{"compound": "BiRuO3", "space_group": "R3c", "system": "+1% biaxial strain in the (11-20) plane", "method": "MACE-MPA-0 (machine-learned potential)", "energy relative to the unstrained cell [meV/atom]": 0.868, "mean in-plane stress, positive in tension [GPa]": 1.055}
{"compound": "trigonal Sc2Ge2Te5", "space_group": "P-3m1, No. 164", "system": "-4.5% uniaxial deformation along [1-100]", "method": "rev-vdW-DF2", "energy relative to the unstrained cell [meV/atom]": 12.65, "uniaxial stress, positive in tension [GPa]": -3.089}
{"compound": "cubic ordered Hf0.75Ti0.25N", "space_group": "Pm-3m, No. 221", "system": "+1.5% uniaxial deformation along [111]", "method": "SevenNet-l3i5 (machine-learned potential)", "energy relative to the unstrained cell [meV/atom]": 2.069, "uniaxial stress, positive in tension [GPa]": 3.960}
{"compound": "tetragonal InGa2ScN4", "space_group": "P-42m, No. 111", "system": "+2% uniaxial deformation along [100]", "method": "MACE-MPA-0 (machine-learned potential)", "energy relative to the unstrained cell [meV/atom]": 1.501, "uniaxial stress, positive in tension [GPa]": 1.850}
{"compound": "Sn2PbSi", "space_group": "R3m", "system": "+2% uniaxial strain along [0001]", "method": "MACE-MPA-0 (machine-learned potential)", "energy relative to the unstrained cell [meV/atom]": 1.774, "uniaxial stress, positive in tension [GPa]": 0.868}
{"compound": "hexagonal InAlS3", "space_group": "P63/mmc, No. 194", "system": "uniaxially strained by +1% along [11-20], zero transverse strain", "method": "SevenNet-l3i5 (machine-learned potential)", "energy relative to the unstrained cell [meV/atom]": 0.732, "uniaxial stress, positive in tension [GPa]": 1.094}
{"compound": "beta-tridymite silicon dioxide", "space_group": "P63/mmc, No. 194", "system": "sheared by +3% between the [1-100] and [11-20] axes", "method": "DFT (PBEsol)", "energy relative to the unstrained cell [meV/atom]": 2.430, "shear stress [GPa]": 1.516}
{"compound": "rhombohedral BiSbSeTe2", "space_group": "R3m, No. 160", "system": "(0001) biaxial strain, ε = +1.2%", "method": "PET-OMat-S+D3(BJ) (machine-learned potential)", "energy relative to the unstrained cell [meV/atom]": 2.191, "mean in-plane stress, positive in tension [GPa]": 0.905}